r²SCAN run on LaYMg2Au4 [R-3m, No. 166] finished: number of electrons in occupied 5d states per Au atom = 9.7, centre of gravity of the occupied Au 5d states with respect to the Fermi energy = -4.96 eV
HSE06 run on C17H13FO4S [P-1] finished: theoretical minimum direct band gap = 2.97 eV, bandgap calculated with spin–orbit coupling (SOC) = 2.87 eV